Lu1 Mg2 O6 Sb1 in C2/m, no. 12 by DFT-PBEsol => average volume per atom 11.8 A^3/atom
Ta3WTi2C6 in P-3m1, -1% uniaxial strain along [11-20] by DFT-HSE06 => average volume per atom 10.5 A^3/atom